Simulation summary

Within TASK, rutile-type silicon(IV) oxide (at 8 gigapascals) is found to have a reciprocal of the direction-averaged inverse hole effective mass of 1.226 m_0.
Within DFT (PBEsol), cubic dirubidium sulfide (at 6 gigapascals) (remark: doubtful) is found to have a reciprocal of the direction-averaged inverse hole effective mass of 1.849 m_0.
Within DFT (PBEsol), MgHgS2 (P-4m2) is found to have a reciprocal of the direction-averaged inverse hole effective mass of 0.343 m_0, a Voigt–Reuss–Hill shear modulus of 16.69 GPa, a VRH Young's modulus of 45.74 GPa, a single-crystal elastic constant C11 of 90.07 GPa and a single-crystal elastic constant C12 of 38.80 GPa.
ordered Cs0.25K0.75F (Pm-3m) was studied in DFT (PBEsol) (remark: doubtful), where its reciprocal of the direction-averaged inverse hole effective mass equals 1.300 m_0.